rev-vdW-DF2//r2SCAN+rVV10 predicts that the ligand transfer F* + Hhfac → hfac* + HF, which hands hfac to the added Ga atom (originally bonded to 6 F) on GaF3 (01-12) with one GaF3 unit added (A = 2.01 nm² per surface cell) (remark: not checked against measurements) has an energy of the lowest-energy bound state located relative to the separated reactants of -1.58 eV.

RPBE//r2SCAN+rVV10 predicts that the ligand transfer F* + SiCl3(CH3) → Cl* + SiFCl2(CH3), which hands Cl to a top Al atom (originally bonded to 2 O and 2 F) on amorphous Al2O3 (7.2 F nm⁻²) (A = 1.11 nm² per surface cell) (remark: not checked against measurements; one patch of a glass that a learned potential made; the surface is metastable, as it has a lower form) has an energy of the lowest-energy bound state located relative to the separated reactants of -0.24 eV and a ΔE (most strongly bound state found → separated products) of 0.09 eV.

ωB97M-V//r2SCAN+rVV10 predicts that the ligand transfer F* + SiCl4 → Cl* + SiFCl3, which hands Cl to a top Sc atom (originally bonded to 6 F) on ScF3(100) at its sixfold site (1.62 nm² cell) (remark: not checked against measurements) has an energy of the lowest-energy bound state located relative to the separated reactants of -1.36 eV and a ΔE (most strongly bound state found → separated products) of 0.82 eV.

ωB97M-V//r2SCAN+rVV10 predicts that the ligand transfer F* + SiFCl3 → Cl* + SiF2Cl2, which hands Cl to a top La atom (originally bonded to 9 F) on LaF3 (0001) (A = 1.33 nm² per surface cell) (remark: not checked against measurements) has an energy of the lowest-energy bound state located relative to the separated reactants of -1.51 eV.